Calculated properties

HSE06 ΔSCF on r²SCAN+rVV10 geometries run on amorphous Si₃N₄ (NH₂: 4.3 nm⁻², NH: 4.3 nm⁻²), surface N atom (bonded to 3 Si, and to C of the adsorbate; 1.4 Å below the adsorbate-free surface's top heavy atom) beside intact adsorbed MeCHO, coverage 0.86 per nm² (remark: its lab check passed, but had no case like this; one small patch, and a learned potential made the glass; the surface is metastable, as it has a lower form; at best metastable, as a reacted form is lower) finished: N 1s binding energy (referenced to the vacuum level of the adsorbate-free surface, calibrated to one measured line) = 402.73 eV, N 1s BE shift from the substrate signal = 1.65 eV